Task: estimate the r²SCAN result for a (101) slab of AcAsSe (Pnma).
Answer: surface energy 0.5 J m-2

Task: estimate the r²SCAN result for the (110) surface of Fe3RuPd12 (P4/mmm).
Answer: surface energy 1.9 J m-2

Q: What does r²SCAN give for a (100) slab of As3Co2Ge (P21)?
A: The surface energy is 1.1 J m-2.

Task: estimate the r2SCAN+U+rVV10 result for a (111) slab of Cu2O3 (dicopper trioxide) (Fdd2) (remark: may be polar).
Answer: surface energy 1.1 J m-2

Task: estimate the r²SCAN result for a (111) slab of Co2Fe2NO3 (Cmm2).
Answer: surface energy 1.1 J m-2

Task: estimate the r²SCAN result for the (13-3) surface of CuGe2P3 (Cc).
Answer: surface energy 0.9 J m-2

Task: estimate the r2SCAN+U result for a (010) slab of Ba2Ca2Fe5LaO13 (Ima2).
Answer: surface energy 1.2 J m-2

Q: What does r²SCAN give for the (100) surface of Sr23HgZr4O32 (Amm2)?
A: The surface energy is 0.7 J m-2.

Task: estimate the r2SCAN+rVV10 result for a (11-2) slab of As10CdCs4Sb4 (C2) (remark: perhaps lowered by a distortion).
Answer: surface energy 0.2 J m-2

Task: estimate the r2SCAN+rVV10 result for a (110) slab of half-Heusler PtSbSc.
Answer: surface energy 1.6 J m-2

Q: What does r2SCAN+rVV10 give for a (11-22) slab of Be3Te4Zn (P3m1) (remark: perhaps lowered by a distortion)?
A: The surface energy is 0.6 J m-2.

Task: estimate the r²SCAN result for the (310) surface of Al3O4(OH) (Cc) (another cut) (remark: may be polar).
Answer: surface energy 1.8 J m-2

Q: What does r²SCAN give for a (331) slab of HfIr2Y (Fm-3m)?
A: The surface energy is 1.5 J m-2.

Q: What does r²SCAN give for a (311) slab of ordered Sn0.025Ge0.625Si0.35 (P-4) (remark: may be polar)?
A: The surface energy is 1.3 J m-2.

Task: estimate the r²SCAN result for a (100) slab of AuHg3Pd4 (P4/mmm).
Answer: surface energy 1.0 J m-2

Task: estimate the r²SCAN result for a (011) slab of Cu4GeS6Si (Pc).
Answer: surface energy 0.5 J m-2